At the HSE06+D3(BJ) level, monoclinic HfPt2Se4Te2 (space group Cm) shows a theoretical VBM–CBM gap of 0.46 eV.

According to SevenNet-l3i5 (machine-learned potential), trigonal PdAuBi2 (space group P-3m1) (external pressure of 2 GPa) has a volume of 24.3 A^3/atom.

According to AM05, cubic HfNb3Co8Cu4 (space group Pm-3m) has a mean density of states in a window of roughly ±0.4 eV centred on E_F of 0.807 states/eV per atom.

According to r2SCAN+rVV10, orthorhombic VGe2 (space group Fddd) has a mean density of states in a window of roughly ±0.4 eV centred on E_F of 0.501 states/eV per atom.

At the GGA-PBEsol level, orthorhombic WMoIrCu (space group Pmm2) (external pressure of 20 GPa) shows a mean density of states in a window of roughly ±0.2 eV centred on E_F of 0.628 states/eV per atom and a ⟨v_F⟩ of 4.327 10⁵ m/s.

According to HSE06+D3, rhombohedral LaClAt2 (space group R3m) has a C33 of 10.04 GPa, a C44 of 3.57 GPa and a Poisson's ratio (Hill) of 0.327.

At the SevenNet-l3i5 (machine-learned potential) level, orthorhombic GaIn5As3Sb3 (space group Pmm2) shows a Debye temperature from elastic constants of 189.2 K.

At the PET-MAD-S 1.6 (machine-learned potential) level, orthorhombic Cu2CdHfSe2Te2 (space group Fmm2) (remark: without LO-TO splitting) shows a maximum zone-center phonon frequency (no LO-TO splitting) of 233 cm⁻¹.

According to rev-vdW-DF2, orthorhombic Nb5Ir (space group Cmmm) (external pressure of 4 GPa) has a volume of 16.7 A^3/atom.

According to MGGAC, TaCrW2C3 (space group R3m) (at 6 GPa) has a mean density of states in a window of roughly ±0.2 eV centred on E_F of 0.505 states/eV per atom.

At the GGA-PBEsol level, monoclinic Ta2NbSbO10 (space group Pm) (+4.5% isotropic strain within the (010) plane) shows a volume of 18.2 A^3/atom.

At the r²SCAN level, cubic TiRhCoGa (space group F-43m) (remark: not the ground state) shows a Debye temperature from elastic constants of 435.9 K.